Calculated properties

Mn on the W site (Mn_{W}) (next to 6 Si, 2 Ti and 4 W) in W2Ti3V3Si8 (Pmm2, #25) (site fraction 1/4) was studied in hybrid DFT (HSE06) (remark: doubtful: it relaxed to a cell whose proportions differ from the given one's by over 8%), where its density of states within about 0.4 eV of the Fermi level equals 0.391 states/eV per atom.

SrRhGa3 (I4mm, #107) was studied in rev-vdW-DF2, where its density of states within about 0.4 eV of the Fermi level equals 0.505 states/eV per atom.

Within hybrid DFT (HSE06), Li substituting for Ag in hcp Ag (P63/mmc) (1 in 36) is found to have a density of states within about 0.4 eV of the Fermi level of 0.239 states/eV per atom.

Within hybrid DFT (HSE06), a neutral interstitial O atom (O_{i}) in ordered TiIn0.5Ga0.5 (P4/mmm, #123) (calculated in a cell of 32 atoms) is found to have a density of states within about 0.4 eV of the Fermi level of 0.460 states/eV per atom.

Cu12InGaSn2 (P-6m2, #187) was studied in r2SCAN-L, where its density of states within about 0.4 eV of the Fermi level equals 0.292 states/eV per atom.

Ba2Zn2Al (C2/m) was studied in OFR2, where its density of states within about 0.4 eV of the Fermi level equals 0.764 states/eV per atom.

Na substituting for W in WAl5 (P6322) (1 in 8) was studied in DFT (r2SCAN), where its density of states within about 0.4 eV of the Fermi level equals 0.237 states/eV per atom.

Within r2SCAN-L, Co on the Ni site (Co_{Ni}) in Nb3Ni (Pm-3n, #223) (site fraction 1/8) is found to have a density of states within about 0.4 eV of the Fermi level of 1.129 states/eV per atom.

Sc on the vanadium site (Sc_{V}) (3-fold site) in Ba3V2O3S4 (P6_3, #173) (site fraction 1/4) was studied in DFT (r2SCAN), where its density of states within about 0.4 eV of the Fermi level equals 0.164 states/eV per atom, its spin polarisation near the Fermi level equals 83.39 %, its net spin moment of the cell equals 1.999 μB and its largest spin moment on one atom equals 1.231 μB.

RuRh3Co5 (Fmm2, #42) was studied in DFT (r2SCAN), where its density of states within about 0.4 eV of the Fermi level equals 1.044 states/eV per atom, its spin polarisation near the Fermi level equals -30.89 %, its largest spin moment on one atom equals 2.057 μB and its energy of mixing from Rh4Co5 and Ru4Co5 in the I4/mmm structure equals 13.03 meV/atom.

Within DFT (PBEsol), Bi on the Te site (Bi_{Te}) (3-fold site) in Cr4VTe8 (P-3m1, #164) (site fraction 1/16) is found to have a density of states within about 0.4 eV of the Fermi level of 0.640 states/eV per atom, a spin polarisation near the Fermi level of 56.75 % and a largest spin moment on one atom of 2.939 μB.

Ga on the Co site (Ga_{Co}) (site 4 of 4) in Co7Cu (R-3m, #166) (14.3% Ga-doped) was studied in DFT (r2SCAN), where its density of states within about 0.4 eV of the Fermi level equals 0.654 states/eV per atom, its spin polarisation near the Fermi level equals -59.17 %, its net spin moment of the cell equals 11.03 μB and its largest spin moment on one atom equals 1.984 μB.

Within DFT (PBEsol), Mn on the Cu site (Mn_{Cu}) (site 3 of 6) in Pt2NiCu5 (P-4m2, #115) (10% Mn-doped) is found to have a density of states within about 0.4 eV of the Fermi level of 0.716 states/eV per atom, a spin polarisation near the Fermi level of -6.11 %, a net spin moment of the cell of 4.704 μB and a largest spin moment on one atom of 3.643 μB.

Within HSE03, Ta on the Sc site (Ta_{Sc}) in ScPdSi (P31m, #157) (site fraction 1/9) is found to have a density of states within about 0.4 eV of the Fermi level of 0.409 states/eV per atom.

Within vdW-DF-C09, Cr substituting for Mn in TiVWMn (F-43m) (1 in 8) is found to have a density of states within about 0.4 eV of the Fermi level of 1.127 states/eV per atom.

A neutral Cu monovacancy (V_{Cu}) (16-fold site) in Cu5Sn (F-43m, #216) (calculated in a cell of 24 atoms) was studied in HSE12s, where its density of states within about 0.4 eV of the Fermi level equals 0.333 states/eV per atom.